Calculated properties

| Formula | Space group | Case | Method | Remark | Result | experimental value |
|---|---|---|---|---|---|---|
| YAuGa | P63/mmc | - | GGA-PBEsol | - | product of resistivity and electron mean free path, averaged over directions 13.02 10⁻¹⁶ Ω m²; (ρλ)_ab 20.34 10⁻¹⁶ Ω m²; (ρλ)_c 7.573 10⁻¹⁶ Ω m²; Poisson's ratio (Hill) 0.273; polycrystalline longitudinal elastic wave velocity vl 4.155 km/s; transverse elastic wave velocity in the polycrystal 2.322 km/s | - |
| B2NP | P-4m2 | +3% uniaxial strain along [001] | GGA-PBEsol | - | transverse elastic wave velocity in the polycrystal 8.108 km/s; ΘD (elastic) 1284 K | - |
| In₂AlN₃ | P3̄m1, No. 164 | +2.4% uniaxial strain along [0001] | GGA-PBEsol | - | polycrystalline longitudinal elastic wave velocity vl 6.782 km/s; transverse elastic wave velocity in the polycrystal 3.911 km/s; ΘD (elastic) 575.7 K | - |
| ordered Ga₀.₅Al₀.₅P | P3m1, No. 156 | - | GGA-PBEsol | without LO-TO splitting | maximum zone-center phonon frequency (no LO-TO splitting) 436 cm⁻¹ | - |
| NaNCO | R3m, No. 160 | at 4 GPa | GW (G₀W₀@PBE) | - | computed E_gap 7.79 eV | - |
| rutile-type IrO₂ | - | - | r²SCAN | - | electrical resistivity at 300 K 8.6 μΩ cm | resistivity = 50 μΩ cm (300 K) |
| HfNbC2 | P-3m1 | - | GGA-PBEsol | - | DOS within ~0.2 eV of EF 0.333 states/eV per atom; Fermi-surface average of vF 5.278 10⁵ m/s; VRH shear modulus G 154.5 GPa; E_VRH 385.7 GPa; single-crystal elastic constant C11 471.4 GPa; single-crystal elastic constant C12 135.3 GPa | - |
| B2 TiRu | Pm-3m | -0.5% biaxial strain in the (001) plane | GGA-PBE | - | DOS within ~0.2 eV of EF 0.267 states/eV per atom; Fermi-surface average of vF 6.483 10⁵ m/s; ΔE vs. the undeformed cell 1.036 meV/atom; average of the two in-plane principal stresses (tension taken as positive) -2.311 GPa | - |
| ZrSiC₂ | P6₃mc, No. 186 | - | MS2 | - | computed lowest direct bandgap 1.042 eV | - |
| w-AlN | - | - | mBJ | - | harmonic average of the effective mass of holes over crystal directions 0.748 mₑ | - |
| SrCd₂As₂ | P3̄m1, No. 164 | - | GGA-PBE | - | computed lowest direct bandgap 0.290 eV | - |
| CsCl-type MgRh | Pm3̄m, No. 221 | - | PET-OMAD-S (machine-learned potential) | - | polycrystalline longitudinal elastic wave velocity vl 5.330 km/s; transverse elastic wave velocity in the polycrystal 2.945 km/s; ΘD (elastic) 399.5 K | - |